Simulation summary

According to PET-OMat-S (machine-learned potential), AsO16P3Sc2V2 (Cm) has a Hill-averaged shear modulus G_H of 57.09 GPa, an E_Hill of 141.7 GPa, a maximum zone-centre vibrational frequency of the computational cell of 1088 cm⁻¹, a mixing enthalpy with respect to C2/m ScVP2O8 and C2/m ScVAs2O8 of 6.029 meV per atom, a Poisson's ratio (Hill) of 0.241 and a longitudinal wave speed c_L in a polycrystal of 6.855 km/s.
According to PBEsol, Cd2CsKSb2 (P-3m1) has a Hill-averaged shear modulus G_H of 15.33 GPa, an E_Hill of 37.71 GPa, an elastic constant C11 of 71.03 GPa, an elastic constant C12 of 26.38 GPa, an elastic constant C13 of 8.31 GPa and an elastic constant C33 of 22.30 GPa.
According to PET-MAD-S 1.6 (machine-learned potential), Ga5AlP4Sb2 (Cm) has a Hill-averaged shear modulus G_H of 39.48 GPa, an E_Hill of 98.65 GPa, a maximum zone-centre vibrational frequency of the computational cell of 446.8 cm⁻¹, a Poisson's ratio (Hill) of 0.249, an empirically predicted hardness H_V of 5.961 GPa and a longitudinal wave speed c_L in a polycrystal of 5.149 km/s.
At the PET-MAD-S 1.6 (machine-learned potential) level, Ag5AuHgInMg4 (P2/m) shows a Hill-averaged shear modulus G_H of 20.46 GPa, an E_Hill of 55.93 GPa, a maximum zone-centre vibrational frequency of the computational cell of 238.9 cm⁻¹, a mixing enthalpy with respect to P2/m Mg4Ag6InHg and P2/m Mg4Au6InHg of -4.553 meV per atom, a Poisson's ratio (Hill) of 0.367 and a longitudinal wave speed c_L in a polycrystal of 3.346 km/s.
According to PET-MAD-S 1.6 (machine-learned potential), Ge2Pd2Pt (Cmc2_1) has a Hill-averaged shear modulus G_H of 33.26 GPa, an E_Hill of 92.44 GPa, a Poisson's ratio (Hill) of 0.390, a longitudinal wave speed c_L in a polycrystal of 3.990 km/s, a polycrystalline transverse sound velocity of 1.697 km/s and a Debye temperature derived from elastic moduli of 227.1 K.
According to PET-MAD-S 1.6 (machine-learned potential), Ag3Al3Cu2 (P3m1) has a Hill-averaged shear modulus G_H of 36.20 GPa, an E_Hill of 97.07 GPa, an elastic constant C11 of 148.5 GPa, an elastic constant C12 of 80.15 GPa, an elastic constant C13 of 73.12 GPa and an elastic constant C33 of 164.2 GPa.
At the SevenNet-l3i5 (machine-learned potential) level, PbSe5Sr4 (I4/m) shows a Hill-averaged shear modulus G_H of 20.85 GPa, an E_Hill of 53.43 GPa, an elastic constant C11 of 79.77 GPa, an elastic constant C12 of 24.82 GPa, an elastic constant C13 of 17.71 GPa and an elastic constant C33 of 86.73 GPa.
At the SevenNet-l3i5 (machine-learned potential) level, CaZrNi2Sb2 (R3m) shows a Hill-averaged shear modulus G_H of 34.20 GPa, an E_Hill of 90.57 GPa, an elastic constant C11 of 136.6 GPa, an elastic constant C12 of 67.06 GPa, an elastic constant C13 of 65.66 GPa and an elastic constant C33 of 107.6 GPa.
According to EAM (force field), Al4CoCu2 (Cm) has a Hill-averaged shear modulus G_H of 33.35 GPa, an E_Hill of 89.64 GPa, a Poisson's ratio (Hill) of 0.344, a longitudinal wave speed c_L in a polycrystal of 5.416 km/s, a polycrystalline transverse sound velocity of 2.641 km/s and a Debye temperature derived from elastic moduli of 361.5 K.
At the MACE-MPA-0 (machine-learned potential) level, ZrW2Cr3N6 (P312) shows a Hill-averaged shear modulus G_H of 127.0 GPa, an E_Hill of 334.7 GPa, an elastic constant C11 of 436.1 GPa, an elastic constant C12 of 185.0 GPa, an elastic constant C13 of 235.6 GPa and an elastic constant C33 of 626.0 GPa.
According to PET-MAD-S 1.6 (machine-learned potential), As3F4PSr4 (Cm) has a Hill-averaged shear modulus G_H of 22.89 GPa, an E_Hill of 60.47 GPa, a maximum zone-centre vibrational frequency of the computational cell of 335.3 cm⁻¹, a mixing enthalpy with respect to Cmcm SrAsF and Cmcm SrPF of 1.183 meV per atom, a Poisson's ratio (Hill) of 0.321 and a longitudinal wave speed c_L in a polycrystal of 4.342 km/s.
According to PBEsol, F6FrNb (R-3) has a Hill-averaged shear modulus G_H of 5.27 GPa, an E_Hill of 12.42 GPa, an elastic constant C11 of 15.46 GPa, an elastic constant C12 of 0.38 GPa and an elastic constant C13 of 1.62 GPa.
According to SevenNet-0 (machine-learned potential), Fe5Ga2Si (I4/mmm) has a Hill-averaged shear modulus G_H of 51.51 GPa, an E_Hill of 139.9 GPa, an elastic constant C11 of 264.4 GPa, an elastic constant C12 of 100.7 GPa, an elastic constant C13 of 148.8 GPa and an elastic constant C33 of 169.7 GPa.
At the PBEsol level, PbCl3 (Fm-3m) shows a Hill-averaged shear modulus G_H of 9.87 GPa, an E_Hill of 26.44 GPa, an elastic constant C11 of 73.35 GPa, an elastic constant C12 of 4.70 GPa, an elastic constant C44 of 2.75 GPa and a Poisson's ratio (Hill) of 0.340.
At the PET-OMat-S (machine-learned potential) level, AgAuIn4 (I422) shows a Hill-averaged shear modulus G_H of 8.43 GPa, an E_Hill of 24.04 GPa, a mixing enthalpy with respect to I4/mcm AgIn2 and I4/mcm AuIn2 of -2.703 meV per atom, a Poisson's ratio (Hill) of 0.426, a longitudinal wave speed c_L in a polycrystal of 2.691 km/s and a polycrystalline transverse sound velocity of 0.966 km/s.
At the SevenNet-l3i5 (machine-learned potential) level, BaO6RhSb (P312) shows a Hill-averaged shear modulus G_H of 33.30 GPa, an E_Hill of 87.71 GPa, an elastic constant C11 of 153.9 GPa, an elastic constant C12 of 82.39 GPa, an elastic constant C13 of 47.09 GPa and an elastic constant C33 of 95.32 GPa.
According to MACE-MPA-0 (machine-learned potential), Al5Co4Pd (P4/mmm) has a Hill-averaged shear modulus G_H of 92.00 GPa, an E_Hill of 236.3 GPa, an elastic constant C11 of 282.5 GPa, an elastic constant C12 of 127.6 GPa, an elastic constant C13 of 144.4 GPa and an elastic constant C33 of 246.7 GPa.
According to PBEsol, Sn5Se4 (P21/c) has a Hill-averaged shear modulus G_H of 17.87 GPa, an E_Hill of 46.31 GPa, a Poisson's ratio (Hill) of 0.296, a longitudinal wave speed c_L in a polycrystal of 3.181 km/s, a polycrystalline transverse sound velocity of 1.714 km/s and a Debye temperature derived from elastic moduli of 188.5 K.
According to PET-OMat-S (machine-learned potential), RuFeIrSi (F-43m) has a Hill-averaged shear modulus G_H of 88.17 GPa, an E_Hill of 236.3 GPa, an elastic constant C11 of 358.4 GPa, an elastic constant C12 of 190.0 GPa, an elastic constant C44 of 90.92 GPa and a Poisson's ratio (Hill) of 0.340.
At the PET-OMat-S+D3(BJ) (machine-learned potential) level, AlRbS2 (C2) shows a Hill-averaged shear modulus G_H of 4.67 GPa, an E_Hill of 12.54 GPa and a Poisson's ratio (Hill) of 0.342.
According to SevenNet-0 (machine-learned potential), Ag2La2O5 (C2/m) has a Hill-averaged shear modulus G_H of 30.91 GPa, an E_Hill of 81.97 GPa, a Poisson's ratio (Hill) of 0.326, a longitudinal wave speed c_L in a polycrystal of 4.204 km/s, a polycrystalline transverse sound velocity of 2.137 km/s and a Debye temperature derived from elastic moduli of 285.2 K.
According to PBEsol, Sc4Rh5In (P4/mmm) has a Hill-averaged shear modulus G_H of 66.11 GPa, an E_Hill of 174.0 GPa, an elastic constant C11 of 239.1 GPa, an elastic constant C12 of 121.4 GPa, an elastic constant C13 of 111.8 GPa and an elastic constant C33 of 253.3 GPa.
At the PBEsol level, Cl6CrCs2In (Fm-3m) (remark: not the ground state) shows a Hill-averaged shear modulus G_H of 10.89 GPa, an E_Hill of 28.28 GPa, an elastic constant C11 of 51.03 GPa, an elastic constant C12 of 9.50 GPa, an elastic constant C44 of 6.85 GPa and a largest local spin magnetic moment μ_spin of 2.782 Bohr magnetons.
According to PET-OMat-S (machine-learned potential), Co4Ge3Si (Cm) has a Hill-averaged shear modulus G_H of 81.38 GPa, an E_Hill of 208.3 GPa, a maximum zone-centre vibrational frequency of the computational cell of 355.0 cm⁻¹, a mixing enthalpy with respect to C2/m CoGe and C2/m CoSi of 20.85 meV per atom, a Poisson's ratio (Hill) of 0.280 and a longitudinal wave speed c_L in a polycrystal of 5.875 km/s.